orthorhombic CoPtAl$_{2}$ intermetallic in Pmc2$_{1}$, (010) surface plane, 5.2 Å film; PBEsol; near-Fermi-level density of states (DOS, window half-width ≈ 0.2 eV): 0.651 states/eV per atom
MgHf2N3I in P4/mmm; PBE; near-Fermi-level density of states (DOS, window half-width ≈ 0.2 eV): 0.225 states/eV per atom
GeSi4C in Cm, (010) surface, 5.4 Å film; PBEsol; near-Fermi-level density of states (DOS, window half-width ≈ 0.2 eV): 0.556 states/eV per atom
TiP-type HfP(11$\bar{2}$0) slab, 3.6 Å film; r²SCAN; near-Fermi-level density of states (DOS, window half-width ≈ 0.2 eV): 0.398 states/eV per atom
rhombohedral platinum cobalt oxide (PtCoO$_{2}$) in R$\bar{3}$m; PBE (remark: doubtful); near-Fermi-level density of states (DOS, window half-width ≈ 0.2 eV): 0.207 states/eV per atom; avg. Fermi velocity v$_{F}$: 5.371 10⁵ m/s
B20 NiSi(001) slab in P2$_{1}$3, 11.2 Å film; r²SCAN; near-Fermi-level density of states (DOS, window half-width ≈ 0.2 eV): 0.313 states/eV per atom
rhombohedral vanadium sulfide (VS$_{2}$) in R$\bar{3}$m; LDA; near-Fermi-level density of states (DOS, window half-width ≈ 0.2 eV): 0.703 states/eV per atom; avg. Fermi velocity v$_{F}$: 3.270 10⁵ m/s
orthorhombic hafnium tantalum niobium carbide (HfTaNbC$_{3}$) in Imm2, (010) surface plane, 4.5 Å film; PBEsol; near-Fermi-level density of states (DOS, window half-width ≈ 0.2 eV): 0.391 states/eV per atom
trigonal Ti$_{2}$NbAl$_{3}$ intermetallic in P$\bar{3}$m1, (10$\bar{1}$0) surface plane, 15.6 Å film; LDA (VWN); near-Fermi-level density of states (DOS, window half-width ≈ 0.2 eV): 0.791 states/eV per atom
hexagonal rubidium carbide (RbC$_{8}$) in P6/mmm, (10$\bar{1}$0) surface plane, 12.9 Å film; LDA; near-Fermi-level density of states (DOS, window half-width ≈ 0.2 eV): 0.513 states/eV per atom
HfZrSi2 in P21/m, (010) surface, 5.7 Å film; WC (remark: doubtful); near-Fermi-level density of states (DOS, window half-width ≈ 0.2 eV): 0.373 states/eV per atom
rock-salt TaC(110) slab in Fm$\bar{3}$m, 4.8 Å film; LDA; near-Fermi-level density of states (DOS, window half-width ≈ 0.2 eV): 0.683 states/eV per atom
cubic Co$_{3}$Mn intermetallic in Pm$\bar{3}$m, (111) surface plane, 7.9 Å film; RPBE (remark: doubtful); near-Fermi-level density of states (DOS, window half-width ≈ 0.2 eV): 1.836 states/eV per atom
CoFe, (110) film, about 8 Å thick, with Ti for the outermost Fe; RPBE (remark: doubtful); near-Fermi-level density of states (DOS, window half-width ≈ 0.2 eV): 0.650 states/eV per atom; spin polarization near the Fermi level: -15.93 %; largest on-site spin moment: 2.747 μB
trigonal TiSSe in P3m1, 2D sheet, 2 layers; vdW-DF2; near-Fermi-level density of states (DOS, window half-width ≈ 0.2 eV): 0.221 states/eV per atom
delta-WN in P-6m2; PBEsol; near-Fermi-level density of states (DOS, window half-width ≈ 0.2 eV): 0.494 states/eV per atom; avg. Fermi velocity v$_{F}$: 7.261 10⁵ m/s
NaBi intermetallic, (110)-cut slab, about 12 Å thick ({100} on the underlying cubic axes), with Cd for the outermost Na; LDA (remark: doubtful); near-Fermi-level density of states (DOS, window half-width ≈ 0.2 eV): 0.354 states/eV per atom
Mn2Au5 in C2/m, (100) surface, 13.5 Å film; PBEsol; near-Fermi-level density of states (DOS, window half-width ≈ 0.2 eV): 0.392 states/eV per atom; spin polarization near the Fermi level: -24.05 %; largest on-site spin moment: 3.967 μB
WC-type MoC(11$\bar{2}$0) slab, 8.8 Å film; PBE; near-Fermi-level density of states (DOS, window half-width ≈ 0.2 eV): 0.466 states/eV per atom
monoclinic cobalt nickel silicide (Co$_{3}$Ni$_{2}$Si$_{10}$) in C2/m, (100) surface plane, 10.9 Å film; PBEsol; near-Fermi-level density of states (DOS, window half-width ≈ 0.2 eV): 0.380 states/eV per atom
Ag in Fm-3m, (001) surface, 4.1 Å film; revPBE; near-Fermi-level density of states (DOS, window half-width ≈ 0.2 eV): 0.342 states/eV per atom
orthorhombic AuCuSn$_{8}$ intermetallic in C222, (010) surface plane, 18.3 Å film; PBEsol (remark: doubtful); near-Fermi-level density of states (DOS, window half-width ≈ 0.2 eV): 0.500 states/eV per atom
cubic TaWMo$_{2}$ intermetallic in Fm$\bar{3}$m, (110) surface plane, 9.0 Å film; LDA (VWN) (remark: doubtful); near-Fermi-level density of states (DOS, window half-width ≈ 0.2 eV): 0.693 states/eV per atom
CrB-type CaSi in Cmcm; r²SCAN; near-Fermi-level density of states (DOS, window half-width ≈ 0.2 eV): 0.381 states/eV per atom; avg. Fermi velocity v$_{F}$: 3.947 10⁵ m/s